First-principles data

formula  symmetry  theory  remark  result
Pb₂HfNbO₆  P4/mmm  rSCAN  doubtful  density of states within about 0.2 eV of the Fermi level 0.418 states/eV per atom
Mg2 Se2 Te5 Zn5  R3m  LDA  doubtful: it includes the strain energy of another functional's geometry  energy of formation -0.5 eV/atom